When K3FeO4 in Pnma is calculated with r²SCAN+U, the D_calc is 2.93 g/cm3.
When Au5In2Sn2 in C2/m is calculated with r2SCAN, the D_calc is 12.5 g/cm3.
We ran r²SCAN+rVV10 on TlAlBr4 in P2/c and found that its D_calc is 4.60 g/cm3.
When monoclinic BaIrO3 in C2/m is calculated with r2SCAN, the D_calc is 8.94 g/cm3. In experiments on BaIrO3 (5H, C2/m), the density is 9.08 g/cm³ (crystallographic density).
We ran r²SCAN+U on Ba2Co2PaO6 in R-3m and found that its D_calc is 6.48 g/cm3.
We ran r²SCAN+rVV10 on CrSb2Se4 in C2/m and found that its D_calc is 5.69 g/cm3.
When NbCr2B2 in I4/mmm is calculated with r2SCAN (remark: elastically unstable), the D_calc is 7.10 g/cm3.
When La2Rh3AgSn4 in P-4m2 is calculated with r2SCAN, the D_calc is 8.63 g/cm3.
When La8Ga2Al in Immm is calculated with r2SCAN, the D_calc is 6.28 g/cm3.
When SrAu2F12 in P-4m2 is calculated with r²SCAN+rVV10, the D_calc is 4.90 g/cm3.
We ran r2SCAN on Sc3Au4Zn2Ga2 in P-3m1 (remark: elastically unstable) and found that its D_calc is 9.64 g/cm3.
When Sr2CoIrO6 in P-1 is calculated with r²SCAN+U, the D_calc is 7.04 g/cm3.
When Sc4Mg5Zr4 in I4/m is calculated with r2SCAN, the D_calc is 3.62 g/cm3.
We ran r2SCAN on W2Mn5SiB2 in P4/mbm and found that its D_calc is 10.8 g/cm3.
We ran r²SCAN+rVV10 on As4Se2S3 in C2/c (remark: elastically unstable) and found that its D_calc is 3.99 g/cm3.
We ran r2SCAN on YAg3 in Pm-3n (remark: elastically unstable) and found that its D_calc is 8.56 g/cm3.